Simulation summary

Crystal; Space group; System; Functional; Remark; Surface energy σ [J/m^2]
BaBi2O6(11-20) surface; P-31m, #162; 11.2 Å film; mBEEF; doubtful: it includes the strain energy of another functional's geometry; 0.9
YZr2Ga(110) surface; Cmcm, #63; 12.5 Å film; DFT-PBEsol; -; 1.7